Calculated properties

formula & case & method & remark & change in enthalpy on reaction, ΔH, at 298 K [eV] \\
\hline
reaction 5 Ti(CH3)Cl3(g) + 21/2 SiH3CH3(g) → Ti5Si3(s) + 15/2 SiH2Cl2(g) + 1/2 H2(g) + 31/2 CH4(g) & - & ωB97M-V with measured sublimation enthalpies and rev-vdW-DF2's formation energy of the solid & this method missed its lab check & -10.10 \\
the reaction WBr5(g) + 5/2 H2O(g) → W(s) + 5/4 O2(g) + 5 HBr(g) & - & ωB97M-V with measured sublimation enthalpies & this method missed its lab check & 5.99 \\
reaction 2 Ru(Me-amd)2(CO)2(g) + 6 SiH3Cl(g) → Ru2Si3(s) + 4 CH3NCCH2(g) + 3 SiCl2(g) + 4 HCN(g) + 4 CO(g) + 15 H2(g) & Me-amd: N,N'-dimethylacetamidinate & CCSD(T) with measured sublimation enthalpies and rev-vdW-DF2's formation energy of the solid & - & 14.71 \\
reaction Co(acac)2(g) + 2 SiHCl3(g) + 3 H2(g) → CoSi2(s) + 2 CH3CCC(CH3)O(g) + 6 HCl(g) + 2 H2O(g) & acac: acetylacetonate & ωB97M(2) with measured sublimation enthalpies and rev-vdW-DF2's formation energy of the solid & the same calculation in ωB97M-V missed its lab check & 6.64 \\
the reaction Ni(dmap)2(g) + 2 Al(C2H5)3(g) → Ni(s) + 2 Al(C2H5)2(dmap)(g) + 2 C2H4(g) + H2(g) & dmap: 1-dimethylamino-2-propoxide & CCSD(T) with measured sublimation enthalpies & - & -2.33 \\
reaction Al(CH3)3(g) + RuO4(g) → RuAl(s) + 3 CO(g) + 9/2 H2(g) + 1/2 O2(g) & - & CCSD(T) with measured sublimation enthalpies and rev-vdW-DF2's formation energy of the solid & - & -2.06 \\
reaction Cu(hfac)2(g) + 4 Al(CH3)3(g) → CuAl2(s) + 2 Al(hfac)(CH3)2(g) + 8/3 CH3CCH(g) + 20/3 H2(g) & hfac: hexafluoroacetylacetonate & ωB97M(2) with measured sublimation enthalpies and rev-vdW-DF2's formation energy of the solid & the same calculation in ωB97M-V missed its lab check & 1.74 \\
overall reaction WCl$_{6}$(g) + 5 SiH$_{2}$I$_{2}$(g) = WSi$_{2}$(s) + 3 SiCl$_{2}$(g) + 10 HI(g) & - & CCSD(T) with measured sublimation enthalpies and rev-vdW-DF2's formation energy of the solid & - & 4.66 \\
reaction Cu(acac)2(g) + Al(CH3)3(g) + 5/2 H2(g) → CuAl(s) + 2 CH3C(O)CHCCH2(g) + 3 CH4(g) + 2 H2O(g) & acac: acetylacetonate & ωB97M-V with measured sublimation enthalpies and rev-vdW-DF2's formation energy of the solid & this method missed its lab check & 0.58 \\
reaction Ir(EtCp)(CO)2(g) + 1/2 O3(g) → Ir(s) + cyclo[C(CHCH3)CHCHCHCH](g) + 2 CO(g) + 1/2 O2(g) + 1/2 H2O(g) & - & CCSD(T) with measured sublimation enthalpies & - & 0.05 \\
the reaction MoCp2Cl2(g) + 5 O2(g) → Mo(s) + Cl2(g) + 10 CO(g) + 5 H2(g) & - & ωB97M-V with measured sublimation enthalpies & this method missed its lab check & -11.16 \\
reaction Mo((CH3)3CN)2(N(CH3)2)2(g) + 4 SiH3Cl(g) → MoSi2(s) + (CH3)3CNH2(g) + CH3C(CH2)CH3(g) + 2 CH3NCH2(g) + 2 SiCl2(g) + 13/2 H2(g) + 1/2 N2(g) & - & ωB97M-V with measured sublimation enthalpies and rev-vdW-DF2's formation energy of the solid & this method missed its lab check & 1.48 \\
reaction RuCp2(g) + 6 AlH3(N(CH3)3)(g) → RuAl6(s) + 6 N(CH3)3(g) + 5 C2H4(g) + 4 H2(g) & - & ωB97M-V with measured sublimation enthalpies and rev-vdW-DF2's formation energy of the solid & this method missed its lab check & -1.14 \\
reaction TiF4(g) + Si3H8(g) → TiSi2(s) + SiF4(g) + 4 H2(g) & - & CCSD(T) with measured sublimation enthalpies and rev-vdW-DF2's formation energy of the solid & - & -2.94 \\
reaction Cu(hfac)(vtms)(g) + 4 O2(g) + 5/3 NH3(g) → Cu(s) + vtms(g) + 5 CO2(g) + 5/6 N2(g) + 6 HF(g) & hfac: hexafluoroacetylacetonate, vtms: vinyltrimethylsilane, SiC5H12 & CCSD(T) with measured sublimation enthalpies & - & -19.51 \\
reaction Ti(CH3)2Cp2(g) + SiH4(g) → TiSi(s) + 16/7 CpH(g) + 2 H2(g) + 4/7 CH4(g) & - & ωB97M(2) with measured sublimation enthalpies and rev-vdW-DF2's formation energy of the solid & the same calculation in ωB97M-V missed its lab check & 0.46 \\
reaction 3 MoF5(g) + 6 SiH3CH3(g) → Mo3Si(s) + 5 SiF3CH3(g) + 9 H2(g) + CH3(g) & - & CCSD(T) with measured sublimation enthalpies and rev-vdW-DF2's formation energy of the solid & - & -24.40 \\
reaction Co(EtCp)2(g) + AlCl3(g) + 13/2 H2(g) → CoAl(s) + 7 C2H4(g) + 3 HCl(g) & - & ωB97M(2) with measured sublimation enthalpies and rev-vdW-DF2's formation energy of the solid & the same calculation in ωB97M-V missed its lab check & 5.27 \\
reaction Ni(CH2CHCH2)Cp(g) + 4 SiH2I2(g) → NiSi2(s) + CpH(g) + 2 SiI4(g) + 3/2 C2H2(g) + 9/2 H2(g) & - & CCSD(T) with measured sublimation enthalpies and rev-vdW-DF2's formation energy of the solid & - & 1.34 \\
reaction Pt(acac)2(g) → Pt(s) + 3 C2H2(g) + 4 CO(g) + 4 H2(g) & acac: acetylacetonate & CCSD(T) with measured sublimation enthalpies & - & 8.67 \\
reaction Co(Me-amd)2(g) → Co(s) + 2 C2H4(g) + 4 HCN(g) + 3 H2(g) & Me-amd: N,N'-dimethylacetamidinate & ωB97M(2) with measured sublimation enthalpies & the same calculation in ωB97M-V missed its lab check & 5.35 \\
reaction Ru(acac)2(CO)2(g) + 2 Al(CH3)3(g) → Ru(s) + 2 Al(acac)(CH3)2(g) + CH3CCH(g) + HCHO(g) + 1/2 O2(g) & acac: acetylacetonate & ωB97M-V with measured sublimation enthalpies & this method missed its lab check & -0.14 \\
reaction NiCp(NO)(g) + SiH4(g) → NiSi(s) + 4/5 CpH(g) + CO(g) + 3/5 H2(g) + NH3(g) & - & CCSD(T) with measured sublimation enthalpies and rev-vdW-DF2's formation energy of the solid & - & -3.35 \\
the reaction Rh(acac)3(g) + SiHCl3(g) + 5/2 H2(g) → RhSi(s) + 3 CH3CCH(g) + 3 CH2CO(g) + 3 HCl(g) + 3 H2O(g) & acac: acetylacetonate & ωB97M-V with measured sublimation enthalpies and rev-vdW-DF2's formation energy of the solid & this method missed its lab check & 8.44 \\
the reaction 2 Ni(acac)2(g) + 7 Al(CH3)3(g) + 13/2 H2(g) → Ni2Al3(s) + 4 Al(acac)(CH3)2(g) + 13 CH4(g) & acac: acetylacetonate & ωB97M-V with measured sublimation enthalpies and rev-vdW-DF2's formation energy of the solid & this method missed its lab check & -20.18 \\
reaction 1/2 [ScBr3]2(g) + 15/2 SiH2I2(g) → ScSi(s) + 5 SiHI3(g) + 3/2 SiBr2(g) + 5 H2(g) & - & CCSD(T) with measured sublimation enthalpies and rev-vdW-DF2's formation energy of the solid & - & 3.41 \\
reaction ScCp3(g) + 6 Al(CH3)3(g) → Al3Sc(s) + 3 AlCp(g) + 18 CH3(g) & - & CCSD(T) with measured sublimation enthalpies and rev-vdW-DF2's formation energy of the solid & - & 34.37 \\
reaction 5 Ni(Me-amd)2(g) + 7/2 Al(CH3)3(g) → Ni5Al3(s) + 1/2 Al(Me-amd)(CH3)2(g) + 19/2 CH3CHNCH3(g) + 19/2 HCN(g) + 19/2 CH4(g) & Me-amd: N,N'-dimethylacetamidinate & ωB97M-V with measured sublimation enthalpies and rev-vdW-DF2's formation energy of the solid & this method missed its lab check & -1.86 \\
reaction Ni(dmap)2(g) + Al(CH3CH(CH2)CH3)3(g) → NiAl(s) + 2 CH3N(CH3)CH2C(CH3)O(g) + 3 CH3C(CH2)CH3(g) + 5/2 H2(g) & dmap: 1-dimethylamino-2-propoxide & CCSD(T) with measured sublimation enthalpies and rev-vdW-DF2's formation energy of the solid & - & 2.04 \\